Computed values

* CH4 adsorbed on Si-terminated PtSi(011) (axes b < a < c) precovered with 3.8 CH3 per nm², cell cross-section 1.58 nm^2: rev-vdW-DF2 r(C–H) within the adsorbate 1.10 Å